{"compound": "(-111) surface of monoclinic HfO2, hydroxylated with 2.3 terminal and 2.3 bridging OH groups per nm², after exchange of OH for Cl at 3.1 per nm²", "system": "recoil ejection of HfCl2 from the surface, Hf at z_top − 1.83 Å (z_top = highest atom), HfCl2 kicked as one unit along the outward normal with its shared ligands, bonded to the surface via 5 Hf-O and 3 Cl-Hf, A = 1.31 nm², T = 0 K, 18.42 eV recoil, single trajectory", "method": "r2SCAN molecular dynamics", "potential energy change at 14.8 fs [eV]": 2.12, "potential energy change at 29.8 fs [eV]": 4.76, "potential energy change at 46.3 fs [eV]": 6.56, "potential energy change at 65.8 fs [eV]": 7.72, "potential energy change at 88.3 fs [eV]": 9.70, "potential energy change at 116.8 fs [eV]": 11.52}
{"compound": "hydroxylated α-Al2O3(0001), with 15.3 bridging OH per nm², then modified (added HCl: 0.7 per nm²)", "system": "recoil ejection of Cl from the surface, kick along the outward normal to the Cl atom, which has no covalent bonds to the surface and is outermost, 1.37 nm² cell at 0 K, one trajectory after a recoil of 6.084 eV", "method": "r2SCAN molecular dynamics", "potential energy change at 10.3 fs [eV]": 0.56, "potential energy change at 19.3 fs [eV]": 1.18, "potential energy change at 28.3 fs [eV]": 1.71, "potential energy change at 38.8 fs [eV]": 2.21, "potential energy change at 50.8 fs [eV]": 2.62}
{"compound": "Cl-modified Si(100) (10.2 Cl nm⁻² added to the bare p(2×2) buckled-dimer reconstruction)", "system": "one impact of a neutral 15 eV Ar atom, incidence angle 0° from the normal, aiming point displaced 0.1 Å from the centre of the widest gap between the outermost atoms, closest approach of the incident line 0.29 Å to Cl 1.1 Å down and 0.60 Å to Si 3.0 Å down from the top, substrate temperature 0 K, depths taken below the uppermost host atom, with negative values above it", "method": "r2SCAN molecular dynamics", "remark": "one trajectory, not a mean", "potential energy change at 1.3 fs [eV]": -0.01, "potential energy change at 8.9 fs [eV]": 0.07, "potential energy change at 16.7 fs [eV]": 1.06, "potential energy change at 25.2 fs [eV]": 6.14, "potential energy change at 29.7 fs [eV]": 8.17, "potential energy change at 53.5 fs [eV]": 2.90}
{"compound": "clean (110) surface of molybdenum", "system": "one impact of a neutral 50 eV Ar atom, perpendicular incidence, nominal impact point 0.1 Å from the midpoint of the top layer's widest interatomic gap, incidence axis 1.56 and 1.72 Å from Mo atoms in that layer, T_s = 0 K, depth zero at the host's topmost atom and increasing into the bulk", "method": "r2SCAN molecular dynamics", "remark": "one trajectory, not a mean", "potential energy change at 209 fs [eV]": 25.10, "potential energy change at 249.9 fs [eV]": 24.40, "potential energy change at 549.7 fs [eV]": 16.02}
{"compound": "F/SiO2(101) (α-cristobalite, F coverage 4.9 nm⁻²)", "system": "recoil ejection of F from the surface, outermost F held by 1 F-Si bond to the surface, knocked at 50° to the outward normal with a random open azimuth, 8.901 eV recoil, single trajectory, 1.63 nm² slab cell, 0 K", "method": "r2SCAN molecular dynamics", "potential energy change at 10.42 fs [eV]": 3.48, "potential energy change at 26.93 fs [eV]": 6.31, "potential energy change at 54.54 fs [eV]": 7.27, "potential energy change at 78.94 fs [eV]": 7.28, "potential energy change at 106.19 fs [eV]": 7.20}